Computed values

KLaPo2 (P63/mmc) / LDA+U / calculated min. direct gap: 1.705 eV